Simulation summary

Ta2Nb3N5 (Amm2); DFT-PBE; DOS near E_F (about ±0.2 eV) 0.072 states/eV per atom
orthorhombic CoCuSi₂ (0 1 0) surface (Pmn2₁), 10.3 Å thin film; DFT-PBEsol; mean NN distance 2.289 angstrom; slab thickness d between the centres of the outermost atoms 9.137 angstrom; minimum atomic pair distance r_min 2.231 angstrom
tetragonal RuAl₂ (1 0 0) surface (I4/mmm), 9.4 Å thin film; DFT-HSE06; workfunction 4.2 eV
Sn3Ge3SeS2Te3 (Cm), (010) surface, 18.6 Å film; DFT-PBEsol; conduction band minimum below the vacuum level 4.1 eV
monoclinic Cd₅Se₂Te₃ (0 1 0) surface (Cm), 9.1 Å thin film; DFT-PBE; surface energy γ 0.2 J/m^2
corundum-type In2O3 (R-3c), (0001) surface, 7.3 Å film; HSE06@PBE; conduction band minimum below the vacuum level 4.7 eV [experiment: In2O3 (Ia-3): electron affinity 4.5 eV]
monoclinic Ag₂Cu₃Al₅ (0 1 0) surface (C2/m), 8.3 Å thin film; DFT-PBEsol; workfunction 4.7 eV
InGaSe2 (Pm), sheet, 1 layer; PBE+D3(BJ); E_vac − E_VBM 5.8 eV
rhombohedral elemental bismuth (101̄1) surface, 7.6 Å thin film; DFT-PBEsol (remark: doubtful); DOS near E_F (about ±0.2 eV) 0.181 states/eV per atom
cinnabar-type mercuric selenide, neutral Se_Hg, Se-rich environment, 24 atoms per supercell; DFT-PBEsol; ΔE_f 0.8 eV
orthorhombic SnGe (1 0 0) surface (Pmna), d_slab = 4.3 Å, hydrogen termination; DFT-PBEsol; conduction band minimum below the vacuum level 3.5 eV
R8 germanium (112̄0) surface, d_slab = 17.5 Å, hydrogen termination; PET-OMAD-S (machine-learned potential); surface energy γ relative to the bulk crystal and gas-phase H₂ 0.445 J/m^2